Calculated properties

At the r²SCAN level, orthorhombic Y2Mn2Ni in Cmce, No. 64 shows a ρ of 5.56 g cm⁻³, a decomposition energy (negative if stable) of 114 meV per atom, an E_coh of 3.96 eV per atom and a density of states at the Fermi level of 0.83 per eV per atom.
According to r²SCAN, trigonal CoV3W2Te12 in P3m1, No. 156 has a ρ of 7.31 g cm⁻³, a decomposition energy (negative if stable) of 90 meV per atom, an E_coh of 3.69 eV per atom and a density of states at the Fermi level of 0.19 per eV per atom.
At the r²SCAN level, rhombohedral Hf2Fe9Ge4Si2 in R-3m, No. 166 shows a ρ of 8.79 g cm⁻³, a decomposition energy (negative if stable) of 30 meV per atom, an E_coh of 4.96 eV per atom and a density of states at the Fermi level of 0.40 per eV per atom.
At the r²SCAN+rVV10 level, hexagonal TiTa4Se5S3 in P63mc, No. 186 shows a ρ of 8.27 g cm⁻³, a decomposition energy (negative if stable) of 6 meV per atom, an E_coh of 5.88 eV per atom and a density of states at the Fermi level of 0.32 per eV per atom.
At the r²SCAN level, cubic SrO (strontium oxide) in Pa-3, No. 205 shows a ρ of 4.37 g cm⁻³, a decomposition energy (negative if stable) of 285 meV per atom and an E_coh of 5.01 eV per atom. Measurements on SrO (Fm-3m) find a cohesive energy of 1002 kJ/mol, or 5.193 eV per atom (atomization energy of the solid, per formula unit). Measurements on SrO (rock-salt, Fm-3m) find a density of 5.1 g/cm³.
According to r²SCAN, cubic BaO (barium oxide) in F-43m, No. 216 has a ρ of 4.90 g cm⁻³, a decomposition energy (negative if stable) of 95 meV per atom and an E_coh of 5.10 eV per atom. In experiments on BaO (Fm-3m), the density is 5.992 g/cm³ and the cohesive energy is 5.12 eV per atom (atomization enthalpy at 298 K, from measured heats, thermochemical cycle).
At the r²SCAN level, triclinic Sc3Sn4B in P-1, No. 2 shows a ρ of 6.03 g cm⁻³, a decomposition energy (negative if stable) of 95 meV per atom, an E_coh of 4.43 eV per atom and a density of states at the Fermi level of 0.46 per eV per atom.
At the r²SCAN+rVV10 level, trigonal AlSnTaO6 in P321, No. 150 shows a ρ of 7.39 g cm⁻³, a decomposition energy (negative if stable) of 13 meV per atom and an E_coh of 6.44 eV per atom.
At the r²SCAN level, orthorhombic ReRuOsIr in Amm2, No. 38 shows a ρ of 19.84 g cm⁻³, a decomposition energy (negative if stable) of 1 meV per atom, an E_coh of 7.44 eV per atom and a density of states at the Fermi level of 0.50 per eV per atom.
According to r²SCAN, orthorhombic La4Mn8GeSi3C4 in Pmm2, No. 25 has a ρ of 6.07 g cm⁻³, an E_coh of 4.90 eV per atom and a density of states at the Fermi level of 0.258 per eV per atom.
At the r²SCAN+rVV10 level, monoclinic NbCuAu3As3 in C2/m, No. 12 shows a ρ of 11.43 g cm⁻³, a decomposition energy (negative if stable) of 59 meV per atom, an E_coh of 4.14 eV per atom and a density of states at the Fermi level of 0.19 per eV per atom.
According to r²SCAN, tetragonal Mn4Rh2IrPt in I4/mmm, No. 139 has a ρ of 12.15 g cm⁻³, a decomposition energy (negative if stable) of 19 meV per atom, an E_coh of 5.08 eV per atom and a density of states at the Fermi level of 0.93 per eV per atom.